{"formula": "acetylacetonate ligand loss from Al(C₂H₅)₂(acac)* on Al-terminated NiAl(100), leaving Al(C₂H₅)₂* and acac* on the surface", "case": "acac: acetylacetonate", "xc": "harmonic transition-state theory on rev-vdW-DF2", "remark": "this method missed its lab check on barriers; only an estimate, as no saddle converged", "base-10 logarithm of the forward reaction rate constant in s⁻¹ at 200 °C": 3.2, "base-10 logarithm of the forward reaction rate constant in s⁻¹ at 300 °C": 5.1, "base-10 logarithm of the forward reaction rate constant in s⁻¹ at 400 °C": 6.5, "common logarithm of the rate constant of the back reaction in s⁻¹ per site, at 300 °C and unit coverages": 5.6, "log10 of the reactive sticking coefficient at 300 °C": 0.0}
{"formula": "H₂O₂* decomposition to OOH* and H* on the (111) face of iridium carrying 3.1 acetylacetonate groups per square nanometer", "case": "1.61 nm² cell, acac: acetylacetonate", "xc": "harmonic transition-state theory on rev-vdW-DF2", "remark": "this method missed its lab check on clean surfaces' barriers; the layer has a lower arrangement that the search missed; the search may have missed a lower arrangement of the layer", "base-10 logarithm of the forward reaction rate constant in s⁻¹ at 200 °C": 8.0, "base-10 logarithm of the forward reaction rate constant in s⁻¹ at 300 °C": 8.6, "base-10 logarithm of the forward reaction rate constant in s⁻¹ at 400 °C": 9.0}
{"formula": "reaction Ru(cyclo[C(C(CH3)2)CHCHC(CH3)CHCH])(tmm)* → Ru(tmm)* + cyclo[C(C(CH3)2)CHCHC(CH3)CHCH]* on Ru(0001)", "case": "tmm: trimethylenemethane", "xc": "harmonic transition-state theory on r2SCAN+rVV10//rev-vdW-DF2", "remark": "the same calculation in rev-vdW-DF2 missed its lab check on barriers; an adsorbate's ring lies on the surface, and has nearly left its metal", "base-10 logarithm of the forward reaction rate constant in s⁻¹ at 200 °C": 3.7, "base-10 logarithm of the forward reaction rate constant in s⁻¹ at 300 °C": 5.1, "base-10 logarithm of the forward reaction rate constant in s⁻¹ at 400 °C": 6.2}
{"formula": "Si₂Cl₆(ads) → SiCl₂SiCl₃(ads) + Cl(ads) on C54 TiSi₂(111) (Si termination, CH₃ precoverage 8.8 nm⁻²)", "case": "1.36 nm² cell", "xc": "harmonic transition-state theory on optB88-vdW//rev-vdW-DF2", "remark": "the same calculation in rev-vdW-DF2 missed its lab check on clean surfaces' barriers; the surface itself rearranges; may include a further rebuilding of the surface; the barrier may be too low, as DFT didn't follow the whole path; may be too fast, as any rise to the separated fragments isn't counted", "base-10 logarithm of the forward reaction rate constant in s⁻¹ at 200 °C": -2.9, "base-10 logarithm of the forward reaction rate constant in s⁻¹ at 300 °C": -0.2, "base-10 logarithm of the forward reaction rate constant in s⁻¹ at 400 °C": 1.8, "log10 of the reactive sticking coefficient at 300 °C, neglecting site blocking by the layer": -12.1}